{"formula": "gas-phase reaction As(vinyl)3 → As(vinyl)2 + vinyl", "xc": "r²SCAN-D4//PBE0-D3(BJ)", "remark": "not checked against measurements", "reaction enthalpy for bond cleavage at 298 K [kJ mol⁻¹]": 247.5}
{"formula": "gaseous GeMe2Cl2", "case": "name: dichlorodimethylgermane", "xc": "ωB97M-V//ωB97X-D3(BJ)", "energy change on structural relaxation of the cation after vertical ionization [eV]": -0.53}
{"formula": "Ge–Si bond cleavage in Ge(SiH3)(OH)2-SiH3 (a cluster model of SiGe) by H3PO4 in aqueous solution", "case": "1 M etchant, 3 more waters treated explicitly, direct channel with no intermediate adduct, distinct from the lowest-lying path found", "xc": "LC-ωPBE-D3(BJ)/SMD//B3LYP-D4", "remark": "this method missed its lab check; ωB97M-V's barriers for Ge and SiGe are far above those from measured etch rates", "activation free energy at 25 °C (largest rise from the reactants or any earlier minimum) [kJ mol⁻¹]": 171.1}
{"formula": "gaseous TeCl4", "case": "name: tellurium tetrachloride", "xc": "binary-encounter-Bethe (BEB) theory on Hartree-Fock orbitals with an ωB97M-V threshold", "remark": "not checked against measurements", "total electron impact ionisation cross-section at 12 eV [Å²]": 0.236, "total electron impact ionisation cross-section at 15 eV [Å²]": 1.90, "total electron impact ionisation cross-section at 20 eV [Å²]": 5.89, "total electron impact ionisation cross-section at 30 eV [Å²]": 11.2, "total electron impact ionisation cross-section at 50 eV [Å²]": 15.4, "total electron impact ionisation cross-section at 70 eV [Å²]": 16.1}
{"formula": "beta-silicon nitride", "case": "complex formed by H in an interstitial position and C at the Si position, N↑ − N↓ equivalent to 0 μB at q = -1 and 1 μB at q = -2", "xc": "r²SCAN + one-dimensional multiphonon theory with HSE06 coupling", "remark": "it has rearranged away from the named sites; one charge is never the lowest (negative U); one vibration describes it poorly; from an extrapolated curve; such values missed their lab check badly, and real capture can be far faster", "direct multiphonon-emission cross section for conduction-band electron capture at 300 K, q = -1 [cm²]": 1.3e-22}
{"formula": "first transition state in the aqueous cleavage of the Si-Si bond of Si(OH)3-SiH3 (a cluster model of silicon) by F⁻", "case": "2 further explicit waters, etchant at 1 mol/L, associative path; at this point: Si-F forms", "xc": "ωB97M-V/SMD//B3LYP-D4", "Wiberg bond order between the central Si and the leaving Si": 0.89, "IAO partial charge of the central Si [e]": 1.54, "leaving-silicon IAO charge [e]": 0.30, "Wiberg bond index of the forming Si–F bond": 0.17}
{"formula": "wurtzite GaN containing 16.7 at.% gadolinium relative to total cations", "case": "(0001) film, 0% biaxial strain, one Ga40Gd8N48 SQS, lowest-barrier unconstrained switching path found, 48 f.u.", "xc": "HSE06 on r²SCAN+rVV10 geometries", "remark": "4f levels left out", "computed band-gap energy (at the transition state) [eV]": 2.78}
{"formula": "substitutional C at a top-layer Ru site of Al/Ru-terminated RuAl(110)", "case": "relaxed C position: off-site", "xc": "RPBE on rescaled rev-vdW-DF2 geometries", "remark": "the same calculation in rev-vdW-DF2 missed its lab check on pure metals", "ΔE_sub for C replacing Ru, with μ(C) = E(CH4, gas) − 2 E(H2, gas) and μ(Ru) = E(solid Ru) per atom [eV]": 2.76, "E_seg (vs. equivalent site 4.2 Å deep, negative when this site is preferred) [eV]": -1.47}
{"formula": "OH-terminated amorphous SiO2 (4.1 OH nm⁻²)", "case": "reaction O-H* + MoO2Cl2 → O-MoO2Cl* + HCl at a full inhibitor layer of methanesulfonic acid (bound by MeSO3H + OH* → CH3SO3* + H2O; 3.4 per nm²), less one molecule per cell,, 1.45 nm² periodic slab, gas held at 10 Pa", "xc": "transition-state theory on r²SCAN+rVV10", "remark": "not checked against measurements; one patch of a glass that a learned potential made; the slab has a lower form; with estimated vibrations", "lg(r_net / s⁻¹) per site, competing pathways excluded, T = 250 °C": -3.1, "lg(r_net / s⁻¹) per site, competing pathways excluded, T = 400 °C": -2.7, "lg(r_net / s⁻¹) per site, competing pathways excluded, T = 550 °C": -2.3}
{"formula": "Si36F8O68 model of FSG (SiOF) containing 7 atom % F", "case": "one N2 molecule", "xc": "PBE0-D3(BJ) on r²SCAN+rVV10 geometries", "remark": "not checked against measurements; the glass is a bond-switching model", "ΔE_sol (free gas → lowest-energy site, negative if exothermic, median over 5 cells) [eV]": -0.26}
{"formula": "alpha-alumina", "sg": "R-3c", "case": "In at the Al position, charge 0, atom: O with 3 Al at 1.82 to 1.97 Å and 1 In at 2.02 Å, 2.0 Å from the defect", "xc": "HSE06 ΔSCF on r²SCAN geometries", "remark": "such values missed their lab check", "ΔE_B(O 1s) relative to the perfect crystal [eV]": 0.01}
{"formula": "Al2O3-covered Al0.25Ga0.75N(0001)", "case": "Ga atom (bonded to 1 H at 1.54 Å and 3 N at 1.97 to 1.98 Å; 0.9 Å into the Al0.25Ga0.75N from the interface at the Ga face (0001) of Al0.25Ga0.75N) in a stack", "xc": "HSE06 ΔSCF", "remark": "atoms' shifts narrowly missed their lab check; one small model of the interface; the glass has partly ordered", "Ga 2p chemical shift from the average binding energy in the bulk-like region of the Al0.25Ga0.75N [eV]": -0.21}
{"formula": "bare Ru(0001)", "case": "reaction Ru(EtCp)2 → C14H17Ru* + H* (by C-H scission; Ru(EtCp)2 = bis(ethylcyclopentadienyl)ruthenium) at a full inhibitor layer of isopropanol (bound by iPrOH → C3H7O* + ½ H2; 3.8 per nm²), less one molecule per cell,, 1.57 nm² cell", "xc": "rev-vdW-DF2//r²SCAN+rVV10", "remark": "not checked against measurements; a lower path may exist; the inhibitors move aside, over an unknown barrier; the top may be a constrained point on the way into the layer", "transition-state energy referenced to the reactants at infinite separation [eV]": 0.95, "E_a from the adsorbed state [eV]": 1.44, "TS energy on the inhibited surface relative to that on the uninhibited surface, each at its best site [eV]": 2.78}
{"formula": "interstitial H in amorphous Ga-Zn oxide (Ga:Zn = 5:1)", "case": "174-atom sample no. 5", "xc": "DD-PBE0 + transition-state theory with r²SCAN prefactors", "remark": "a learned potential made the glass; the activation energy is too high, to judge by measurements", "log10 of the defect diffusion coefficient in cm²/s at 100 °C, with the Fermi level at the CBM and trapping at charge -1": -30.9, "log10 of the defect diffusion coefficient in cm²/s at 200 °C, with the Fermi level at the CBM and trapping at charge -1": -24.6, "log10 of the defect diffusion coefficient in cm²/s at 300 °C, with the Fermi level at the CBM and trapping at charge -1": -20.5, "log10 of the defect diffusion coefficient in cm²/s at 400 °C, with the Fermi level at the CBM and trapping at charge -1": -17.7}
{"formula": "In-Ga-Zn oxide (amorphous, 1:1:2 metal atomic ratio)", "case": "O vacancy (charge +1; the missing O was bonded to 1 In and 3 Zn; nearest metals Zn at 1.9 Å, In at 1.9 Å, Zn at 2.3 Å, Zn at 2.5 Å and Zn at 3.5 Å)", "xc": "r²SCAN", "remark": "not checked against measurements; a learned potential made the glass; this form is never the stable one in HSE06", "In, Ga and H hyperfine-induced ESR width (SD of the full spectrum about its centre) [mT]": 337.7, "standard deviation of the full EPR spectrum due to In, Ga and H hyperfine splittings excluding the largest-contributing nucleus [mT]": 5.4, "spin participation ratio (as a fraction of a cell of about 160 atoms)": 0.050}
{"formula": "amorphous In-Zn-O with In:Zn = 1:1", "case": "O atom (bonded to 1 In and 2 Zn; 3.18 Å from the defect) at an O vacancy (charge +2; the missing O was bonded to 1 In and 3 Zn; nearest metals Zn at 1.9 Å, In at 2.1 Å, Zn at 2.2 Å, Zn at 3.1 Å and Zn at 3.2 Å)", "xc": "HSE06 on r²SCAN geometries", "remark": "such values missed their lab check; a learned potential made the glass", "¹⁷O NMR quadrupolar coupling parameter C_Q [MHz]": 5.03}
{"formula": "Si(100)-(2×1) with two H per dimer, one on each dimer atom", "case": "reaction Si-H* + PCl3 → Si-Cl* + PHCl2, 1.18 nm² surface unit cell", "xc": "rev-vdW-DF2//r²SCAN+rVV10", "remark": "not checked against measurements", "reaction energy from the separated reactants to the adsorbed products [eV]": -0.82, "overall reaction energy, separated reactants to separated products [eV]": -0.53, "ΔE_des (gaseous product) [eV]": 0.29}
{"formula": "cubic YHg", "sg": "Pm-3m", "case": "r2SCAN-optimized geometry", "xc": "HSE06", "areal ballistic conductance for transport normal to the (001) plane [×10¹⁵ S/m²]": 0.528, "areal ballistic conductance for transport normal to the (110) plane [×10¹⁵ S/m²]": 0.612, "areal ballistic conductance for transport normal to the (111) plane [×10¹⁵ S/m²]": 0.642}
{"formula": "dissociation of adsorbed CH2CC into CHCC* and H* on Si-terminated Mo5Si3(110)", "xc": "RPBE//rev-vdW-DF2", "remark": "not checked against measurements", "reaction energy at infinite separation of the adsorbed species [eV]": 0.08}
{"formula": "interfacial O at coincident W(001)/TiN(001)", "case": "interfacial solute density of one atom per 0.80 nm², 8:9 surface cells in coincidence at 45°, TiN side strained by -0.2% and -0.2%", "xc": "RPBE", "remark": "the same calculation in r2SCAN missed its lab check; an idealized interface, with no sites tried inside the TiN", "Rice-Wang embrittlement energy per solute atom, signed negative for embrittlers and positive for cohesion enhancers, solute ending up on the TiN fracture surface [eV]": -0.36}
{"formula": "first transition state in the aqueous cleavage of the Si-Si bond of Si(OH)3-SiH3 (a cluster model of silicon) by H2F3⁻", "case": "3 further explicit waters, etchant at 1 mol/L, associative path; at this point: Si-F forms", "xc": "ωB97M-V/SMD//B3LYP-D4", "Wiberg bond order between the central Si and the leaving Si": 0.90, "IAO partial charge of the central Si [e]": 1.54, "leaving-silicon IAO charge [e]": 0.30, "Wiberg bond index of the forming Si–F bond": 0.08}
{"formula": "unsupported 6-cation-layer ZrO2 (100) slab cleaved from the centrosymmetric orthorhombic Pbcn phase", "case": "Miller indices referred to a 5.0 × 5.6 × 5.2 Å cell, clean surface", "xc": "PBEsol on r²SCAN+rVV10 geometries", "remark": "not checked against measurements; the Pbcn crystal isn't quite a minimum; it may have no barrier to the lower form; only metastable", "surface energy σ (mean of both faces) [J m⁻²]": 1.91, "energy above the bulk monoclinic (P21/c) polymorph [meV per cation]": 738.6, "absolute vacuum-level difference between the two surfaces [eV]": 0.05}
{"formula": "gaseous BFI2", "case": "name: fluorodiiodoborane", "xc": "ωB97X-D3(BJ)", "B–F distance [Å]": 1.313, "distance between the central B atom and a coordinating I atom [Å]": 2.111, "bond angle ∠(F–B–I) [°]": 119, "I–B–I valence angle [°]": 122}
{"formula": "asymmetric 48.9° grain boundary (1 -4 0)/(-10 -2 7) (Σ51) in CsCl-type IrAl", "xc": "r²SCAN + Landauer transport", "remark": "this method missed its lab check on pure metals' clean boundaries; may not be converged", "area-normalized resistance [fΩ m²]": 8.89, "1 − T̄ for electrons incident from the (1 -4 0) grain (T̄ = mean transmission probability) [%]": 74.1, "1 − T̄ for electrons incident from the (-10 -2 7) grain (T̄ = mean transmission probability) [%]": 73.3, "specific Landauer conductance (per unit area) [×10¹⁵ S/m²]": 0.08295}